Simulation summary

With r2SCAN+rVV10, we obtain for CsLuCdTe$_{3}$ (Cmcm) an average electron effective mass of 0.46 m₀.